HSE06@PBE run on ordered Si0.5Ge2.5N4 in Pm finished: computed largest gap near EF = 4.040 eV, computed gap between the highest occupied and lowest unoccupied levels = 4.040 eV
DFT (PBEsol) run on LaFeSi in P4/nmm, (100) surface, 12.1 Å film (remark: doubtful) finished: average nearest-neighbor distance = 2.458 Å, geometric slab thickness excluding atomic radii = 10.68 Å, smallest interatomic separation = 2.251 Å
DFT (PBEsol) run on Hf4N6TiZr in Cm finished: average DOS within approximately ±0.4 eV of the Fermi level = 0.338 states/eV per atom
PBE+D3(BJ) run on O4Sn3Zn in P-1, neutral Zn_Sn defect (site 2 of 3), supercell size: 32 atoms, reference: pure elements finished: E_f = 0.82 eV
RPBE run on C4Hf2NbTa in P4/mmm, (1 1 0) surface, t_film = 11.4 Å (remark: doubtful) finished: average DOS within approximately ±0.2 eV of the Fermi level = 0.284 states/eV per atom
HSE06@PBE run on hexagonal GeSb4Te7 in P-3m1, neutral Te_i defect, 36-atom supercell finished: computed largest gap near EF = 0.472 eV, computed gap between the highest occupied and lowest unoccupied levels = 0.472 eV; vs experimental value: GeSb4Te7 (amorphous): optical gap 0.5 eV (film, optical transmission)
MACE-MPA-0 (machine-learned potential) run on LiNa3O2 in Ibam finished: mean atomic volume = 15.5 A^3/atom
DFT (PBEsol) run on In2GaAlAsP3 in Cm finished: transverse elastic wave velocity in the polycrystal = 2.936 km s⁻¹, elastic Debye temperature θD = 340.8 K
DFT (PBEsol) run on AlCaInO4 in R3m, (11-20) surface, t_film = 6.8 Å finished: CBM depth below vacuum = 3.08 eV
DFT (PBE) run on hcp Ir, (0001) surface, t_film = 15.6 Å finished: electron work function = 5.56 eV; vs experimental value: Ir (Fm-3m): work function 5.67 eV (one particular crystal face)
PBE+D3(BJ) run on ClNZn2 in P3m1 finished: ΔHf = -0.30 eV per atom
RPBE run on ordered CaTe0.75Se0.25 in Pm-3m, Bi_Ca defect (next to 2 Se and 4 Te), x_Bi = 12.5% (remark: doubtful) finished: total magnetic moment per cell = 0.978 Bohr magnetons
r2SCAN meta-GGA run on GeSiN2O in Cm, (010) surface, 4.5 Å film finished: ionization potential (IP) = 6.54 eV
PBE+D3(BJ) run on NbW2S5Se in Cm finished: mean atomic volume = 18.1 A^3/atom
SevenNet-0 (machine-learned potential) run on Mg2TiGeO6 in R3, neutral Mg vacancy (site 2 of 2), 40-atom cell, from the pure elements finished: E_f = 7.69 eV
DFT (PBE) run on FeMnNi5Pt in Pmm2 finished: unit-cell parameter a = 3.643 Å, b-axis lattice constant = 7.215 Å, lattice constant c = 7.281 Å